Simulation summary

- Na2Pd4CdIn (P4/mmm, No. 123): r2SCAN meta-GGA G 32 GPa, Young modulus 87 GPa
- LuWRe (Imma): r2SCAN meta-GGA calculated density 16.30 g/cm³, energy relative to competing phases 10 meV atom⁻¹, atomisation energy per atom 6.78 eV/atom, density of states at the Fermi level 0.54 per eV per atom
- NaInSi2O6 (C2/c, No. 15): HSE06 hybrid DFT static k value 7.4
- InTiTaO6 (P21/c): r2SCAN meta-GGA magnetization M 0.00 Bohr magnetons per atom